At the DFT-r2SCAN level, AuRh2Se4 (No. 227) shows a plasma frequency of 2.19 eV, a Fermi velocity vF (rms) of 2.38 ×10⁵ m/s and a figure of merit ρ0λ of 26.3 ×10⁻¹⁶ Ω m².

According to DFT-r2SCAN, Y2ScPd (No. 123) has a calculated bandgap energy of 0.00 eV.

At the DFT-r2SCAN level, double perovskite LiLa2OsO6 shows an elastic constant C44 of 74.9 GPa, an elastic constant C55 of 66.4 GPa, an elastic constant C66 of 59.3 GPa, an elastic constant C15 of 5.6 GPa, an elastic constant C25 of -2.1 GPa and an elastic constant C35 of -3.3 GPa.

At the DFT-HSE06 level, FrRa2Co2F9 (R3m) shows a calculated bandgap energy of 5.15 eV.